gas-phase dissociative electron attachment e⁻ + ScCl2(OMe) → ScCl(OMe) + Cl⁻ by CCSD(T)//ωB97X-D3(BJ) (remark: not checked against measurements) -> thermochemical threshold E<sub>th</sub>(0 K) 1.79 eV
a-SiO<sub>2</sub> (4.1 OH/nm²), reaction O-[C3H9Si]* + Hf(NO3)4 → O-Hf(NO3)3* + [C3H9Si]NO3 at a full inhibitor layer of (dimethylamino)trimethylsilane (bound by SiMe3(NMe2) + H* → SiC3H9* + C2H7N; 2.8 per nm²), cell footprint 1.45 nm², gas pressure set to 10 Pa by transition-state theory on ωB97M-V//r2SCAN+rVV10 (remark: not checked against measurements; one patch of a glass that a learned potential made; the slab has a lower form; with estimated vibrations) -> base-10 logarithm of the per-site net rate in s⁻¹ at 150 °C, assuming no competing reactions -15.1, base-10 logarithm of the per-site net rate in s⁻¹ at 250 °C, assuming no competing reactions -12.6, base-10 logarithm of the per-site net rate in s⁻¹ at 350 °C, assuming no competing reactions -11.0
one additional N atom incorporated in an amorphous Ta<sub>2</sub>N matrix, in one cell, at the most stable site, with nearby atoms Ta 2.10, Ta 2.11, Ta 2.15, Ta 2.17, Ta 2.20, Ta 2.22 Å away, without zero-point energy by RPBE on rescaled r2SCAN geometries (remark: not checked against measurements; a learned potential made the glass) -> solution energy E<sub>s</sub> per dissolved atom at the energetically preferred site, from N<sub>2</sub> gas -1.95 eV
ZnInGaO4 (R3m), Mg on In's site by DD-RSH-CAM (remark: a charge may not be stable; this method missed its lab check on levels) -> no-phonon line energy for electron trapping by the defect in charge state 0 2.79 eV, reorganisation energy λ for electron capture by a centre of charge 0 1.48 eV, ⟨ħω⟩ (e⁻ capture, initial q = 0) 41 meV, Huang–Rhys factor (lower bound) for electron capture in the 0 charge state 35.8, configuration-coordinate crossing-point barrier for electron capture by the 0 charge state 0.29 eV, PL peak position for radiative electron capture by the 0 charge state 1.31 eV
tetragonal (P42/nmc) phase of HfO<sub>2</sub> with cation-site Sc on 3.12% of cation sites and anion-site H on 1.56% of anion sites, fully relaxed, single Hf<sub>31</sub>ScO<sub>63</sub>H SQS by HSE06 hybrid DFT (remark: not checked against measurements) -> shortest pseudocubic lattice parameter 5.057 angstrom, intermediate edge length of the pseudocubic cell 5.057 angstrom, longest pseudocubic lattice parameter 5.182 angstrom
Si<sub>2</sub>N<sub>2</sub>O on a Si(001) substrate, Si dangling bond (backed by three Si, a centre of the Pb family) near the interface, 0.8 Å into the Si from interface 1, total charge 0, reaction: Si• + NH3 → Si-NH2 + H by RPBE (remark: one path at one site in one model; the released atom ends up bonded, not free; the bonds that change differ from those named; not checked against measurements) -> ΔE<sub>TS</sub> vs. DB⁰ + NH<sub>3</sub>(g) 2.21 eV
parallel-aligned WS<sub>2</sub> bilayer undergoing in-plane interlayer translation from AbA BcB to AbA CaC registry, +1% in-plane biaxial strain, sites labeled bottom to top, uppercase for anions and lowercase for cations by optB86b-vdW (remark: not checked against measurements; sensitive to the choice of valence shells) -> interlayer cohesive energy 24.60 meV/Å^2, barrier height along the sliding path 15.16 meV per unit cell, interlayer sliding barrier per unit area 1.709 meV/Å^2, max. interlayer shear stress 469 MPa
isolated Cr⁰–Hf⁰ atom pair, ΔE = E<sub>pair</sub> − ΣE_atom, lowest electronic state identified by scalar-relativistic ωB97M-V (remark: not checked against measurements) -> E<sub>int</sub> at R = 0.3 Å 9575.7 eV, E<sub>int</sub> at R = 0.35 Å 6365.8 eV, E<sub>int</sub> at R = 0.4 Å 4317.6 eV, E<sub>int</sub> at R = 0.45 Å 2993.5 eV, E<sub>int</sub> at R = 0.5 Å 2130.5 eV, E<sub>int</sub> at R = 0.6 Å 1148.0 eV
elemental silicon, Au<sub>Si</sub>-Al<sub>Si</sub> associate, N↑ − N↓ equivalent to 2 μB at q = 0 and 1 μB at q = -1 by HISS (remark: the spin is unsure; such values missed their lab check) -> free-to-bound emission linewidth at 0 K (electron capture in charge state 0) 0.12 eV, 0 K emission peak width (FWHM) for capture of a VBM hole by the -1 charge state 0.12 eV
elementary step SiBrCH₃* + * → SiCH₃* + Br* on tetragonal MoSi₂(112) with Si termination by harmonic transition-state theory on r2SCAN+rVV10//rev-vdW-DF2 (remark: the same calculation in rev-vdW-DF2 missed its lab check on barriers) -> log10 of the forward rate coefficient in s⁻¹ at 200 °C 9.7, log10 of the forward rate coefficient in s⁻¹ at 300 °C 10.2, log10 of the forward rate coefficient in s⁻¹ at 400 °C 10.5
first transition state in the aqueous cleavage of the Si-N bond of Si(OH)3-N(SiH3)2 (a cluster model of silicon nitride) by F⁻ with NH4⁺, 3 further explicit waters, etchant at 1 mol/L, its parts already together, associative path; at this point: Si-F forms by B3LYP-D4/C-PCM -> d(Si–N) for the bond to the leaving group 1.733 angstrom, abs(ν<sub>imag</sub>) 127 cm^-1, r(Si–F, forming) 2.172 angstrom, angle of the bond being formed to the leaving-group bond 83 degrees
gas-phase DEA reaction CrOBr<sub>3</sub> + e⁻ → CrBr<sub>3</sub> + O⁻ by ωB97M-V//ωB97X-D3(BJ) (remark: not checked against measurements; unsure, as CCSD(T) disagrees) -> thermochemical threshold E<sub>th</sub>(0 K) 2.14 eV
isolated Pd⁰–La⁰ atom pair, ΔE = E<sub>pair</sub> − ΣE_atom, lowest electronic state identified by scalar-relativistic LDA (remark: not checked against measurements) -> E<sub>int</sub> at R = 0.8 Å 678.0 eV, E<sub>int</sub> at R = 0.9 Å 419.3 eV, E<sub>int</sub> at R = 1 Å 255.7 eV, E<sub>int</sub> at R = 1.1 Å 155.1 eV, E<sub>int</sub> at R = 1.2 Å 93.93 eV, E<sub>int</sub> at R = 1.3 Å 56.50 eV
gaseous MoH(SiH3O)Cl3 by ωB97X-D3(BJ) -> magnitude of the dipole moment 3.99 D
amorphous 2:3:1 indium-gallium-zinc oxide, O atom (bonded to 3 Ga; 2.45 Å from the defect) at interstitial H (charge +1; as a hydroxyl; nearest metals Ga at 2.4 Å, Ga at 2.7 Å, In at 2.7 Å, Zn at 2.8 Å and Ga at 2.9 Å) by r2SCAN meta-GGA (remark: not checked against measurements; a learned potential made the glass; without the cell's charged background, about 0.2 eV higher per unit of positive charge; with the core hole its sign may differ) -> initial-state O 1s core-level binding energy shift relative to the O average in the defect-free film -0.56 eV, O 1s binding energy shift without final-state effects, relative to the same atom in the absence of the defect 0.16 eV
zinc-blende SiC (3C, F-43m) with 3.12% Te substitution on the Si sublattice (1.5×10²¹ dopants/cm³), neutral impurities periodically arranged on sites of -43m symmetry, undoped crystal's r2SCAN cell dimensions, no spin-orbit interaction by TASK on r2SCAN geometries (remark: the same calculation in HSE06 missed its lab check; another form is close in energy, and other methods may prefer it) -> Fermi level position with respect to the valence band edge (E<sub>F</sub> − E<sub>v</sub>) 2.803 eV, electron optical effective mass 0.401 m_0, bare plasma frequency ω<sub>p</sub> 3.22 eV
an O vacancy in amorphous In-Ga oxide (In:Ga = 1:1) by HISS (remark: a learned potential made the glass; not checked against measurements) -> SD across samples of the long-range migration barrier (from the deepest site), charge +2 0.34 eV
hydroxylated β-Ga2O3(010), with 5.8 terminal OH and 5.8 bridging OH per nm², reaction (O)2GaEt* + H2O → (O)2Ga(OH)* + C2H6 (co-reactant's ligand exchange; following O-H* + GaEt3 → O-GaEt2* + C2H6 and then O-H* + O-GaEt2* → (O)2GaEt* + C2H6; the grafted Ga is bonded to two O and two OH of the surface), 1.37 nm² cell by transition-state theory on HSE06-D3(BJ)//r2SCAN+rVV10 (remark: r2SCAN+rVV10 missed its lab check on barriers; a higher saddle may lie on the way; the barrier may be largely the molecule's release from another site) -> log10 of the rate coefficient in s⁻¹ for crossing the barrier out of the adsorbed state at 400 °C 2.6
indium monophosphide, Sb<sub>In</sub>, charge state +1, 1 unpaired electron, free-carrier scattering neglected, defect concentration 1 × 10²⁰ cm⁻³, T = 300 K, RTA by HSE06 (partly with r2SCAN force constants) + T-matrix and Boltzmann transport (remark: the same calculation in r2SCAN missed its lab check on dopants that give free carriers; the defect's scattering is probably a little low; leaves out scattering by the defect's spin or reorientation; from a small supercell, whose images affect the defect strongly) -> frequency below which phonons contribute 50% of κ<sub>L</sub> 1.7 THz, phonon mean-free-path threshold below which 50% of heat conduction occurs 190 nm
bond-cleaving attack of HF, accompanied by AcOH, on the Si–N bond of the Si3N4 cluster model Si(NH<sub>2</sub>)<sub>3</sub>-NH<sub>2</sub> in water, extra explicit H2O: 3, etchant: 1 mol/L, preassociated, mechanism: associative by LC-ωPBE-D3(BJ)/SMD//B3LYP-D4 (remark: this method missed its lab check; in ωB97M-V/SMD it lies below a neighboring minimum, so is no barrier from that side) -> Gibbs free energy of the second transition state (H transfer) relative to the separated reactants at 25 °C -59.3 kJ mol⁻¹, TS3 free energy referenced to the free reactants (Si-O bond making, 25 °C) -44.7 kJ mol⁻¹, ΔG‡ of TS4 (H transfer) measured from the separated reactants at 25 °C -58.2 kJ mol⁻¹
monoclinic hafnium(IV) oxide (P2<sub>1</sub>/c), B<sub>i</sub>, charge +1, C1 symmetry, atom: the defect's B, with 2 O and 3 Hf as neighbours by r2SCAN meta-GGA -> largest eigenvalue of the on-site force-constant matrix (all other atoms held fixed) 34.1 eV/Å², on-site force constant along the intermediate principal axis (all other atoms fixed) 29.0 eV/Å², self-force constant along the softest principal axis with the rest of the lattice frozen 9.53 eV/Å²
pristine Cu(111), C atom (in CH3; bonded to 3 H, and to 3 Cu of the surface; one of 2 alike) of reacted InMe3 (split into CH3In (on Cu) and 2 × CH3 (on Cu)), θ = 1.14 nm⁻² by RPBE ΔSCF on r2SCAN+rVV10 geometries (remark: its lab check passed, but had no case like this; other products may be lower) -> Fermi-referenced C 1s XPS binding energy calibrated to a single measured peak 283.82 eV
SiH<sub>3</sub>N(CH<sub>3</sub>)<sub>2</sub>* dissociation to N(CH<sub>3</sub>)<sub>2</sub>* + SiH<sub>3</sub>* on NiSi<sub>2</sub>(111)-Si by r2SCAN+rVV10//rev-vdW-DF2 (remark: not checked against measurements) -> reaction energy at infinite separation of the adsorbed species -0.55 eV
aqueous-phase silicon–nitrogen bond hydrolysis assisted by HF in silicon nitride modeled as the Si(NH<sub>2</sub>)<sub>3</sub>-N(SiH<sub>3</sub>)<sub>2</sub> cluster, microsolvated by 3 extra waters, 1 mol/L etchant, associative route by PBE0-D3(BJ)/SMD//B3LYP-D4 (remark: this method missed its lab check) -> Int3 adduct free energy vs. free reactants (25 °C) -63.3 kJ mol⁻¹, G(TS4) − G(separated reactants) for Si–O bond formation at 25 °C 14.8 kJ mol⁻¹, free energy of the adduct INT4 relative to the isolated reactants at 25 °C -6.6 kJ mol⁻¹, free energy at 25 °C of the 5th transition state, with 2 H transfers, taking the separated reactants as zero -4.6 kJ mol⁻¹, Gibbs free energy of the fifth intermediate (adduct) relative to the separated reactants at 25 °C -70.8 kJ mol⁻¹, Gibbs energy of the sixth transition state relative to the separated reactants (2 H transfers, 25 °C) 14.2 kJ/mol
reaction LaHCl<sub>2</sub>(g) → LaCl<sub>2</sub>(g) + H(g) by ωB97M-V//ωB97X-D3(BJ) (remark: not checked against measurements) -> bond cleavage energy at 0 K 3.00 eV
bare Rh(111) surface, reaction Cu(acac)2 → Cu(acac)* + acac* (dissociative adsorption), A = 0.99 nm² per surface cell by RPBE//r2SCAN+rVV10 (remark: r2SCAN+rVV10 missed its lab check on barriers; a higher saddle may lie on the way; crowded by its periodic images; its electronic state is in doubt; r2SCAN+rVV10's magnetism here may be an artefact; the saddle covers only a later part of the step) -> E<sub>act</sub>, measured from the start of the reaction coordinate 0.18 eV, E<sub>TS</sub> − E(separated reactants) 1.32 eV, reverse activation barrier E<sub>a</sub>(rev) 0.62 eV, effective energy barrier (largest climb from any state to any later state on the path) 1.32 eV
Ca<sub>2</sub>In (Pnma), structure optimized with r2SCAN, axes chosen so that c > a > b by r2SCAN + spin-orbit coupling -> resistivity–mean free path product for transport along a, constant-λ approximation 39.6 ×10⁻¹⁶ Ω m², resistivity–mean free path product for transport along b, constant-λ approximation 38.4 ×10⁻¹⁶ Ω m², ρ₀λ product along c (constant mean free path approximation) 69.8 ×10⁻¹⁶ Ω m², ratio λ/⟨σ⟩ of mean free path to direction-averaged conductivity (constant λ) 45.7 ×10⁻¹⁶ Ω m²
single Ta_Mo defect on a site 4.0 Å under the stepped (321) surface of Mo by RPBE on rescaled rev-vdW-DF2 geometries (remark: the same calculation in rev-vdW-DF2 missed its lab check on pure metals) -> substitutional energy of Ta at the Mo site (μ_Ta and μ_Mo from the pure solids) -0.49 eV
a-In-Ga-O (cation ratio In:Ga = 1:5), Ga atom (neighbours O at 1.86, 1.87 and 1.92 Å; H at 1.53 Å; nearest metal Ga at 2.94 Å; 1.53 Å from the defect) at interstitial H (charge -1; as H on metal; nearest metals Ga at 1.5 Å, Ga at 2.5 Å, In at 2.5 Å, Ga at 3.0 Å and Ga at 3.2 Å) by LAK on r2SCAN geometries (remark: such values missed their lab check; a learned potential made the glass; usually not the lowest form at this charge; includes a lasting rearrangement of the glass) -> C_Q (e²qQ/h) of ⁷¹Ga -33.9 MHz, η<sub>Q</sub> 0.70
reaction ZrHF<sub>2</sub>(g) + e⁻ → ZrHF⁻(g) + F(g) by r2SCAN-D4//ωB97X-D3(BJ) (remark: not checked against measurements) -> thermochemical threshold E<sub>th</sub>(0 K) 6.14 eV
germanium, Ni<sub>Ge</sub>, N↑ − N↓ equivalent to 1 μB at q = -1 and 2 μB at q = -2 by HSE06 hybrid DFT (remark: the spin is unsure; such energies were too low in their lab check) -> photon energy of vertical emission on electron capture at charge -1, if radiative 0.35 eV, vertical optical ionization energy, electron to the conduction band, initial charge state -2 0.49 eV, photon energy of vertical emission on hole capture at charge -2, if radiative 0.31 eV, vertical valence-band-to-defect transition energy, initial charge -1 0.44 eV
monoclinic zirconium(IV) oxide, C<sub>O</sub>, charge +3, spin 1/2, on the O site with 3 Zr at a mean 2.09 Å, about C1 symmetry, nucleus: O with 4 Zr at 2.14 to 2.32 Å, 2.56 Å from the atom with the most spin by HSE06 hybrid DFT -> ¹⁷O isotropic hyperfine coupling constant -11.0 MHz, anisotropic part b of the ¹⁷O hyperfine interaction (A∥ = a<sub>iso</sub> + 2b) -2.87 MHz, ¹⁷O quadrupole coupling constant -0.98 MHz, quadrupolar asymmetry parameter η<sub>Q</sub> 0.45, ∫(ρ↑ − ρ↓) dV over the atom's Voronoi cell 0.022 electrons, net s-electron spin within the atom's projector augmented-wave sphere 0.001 electrons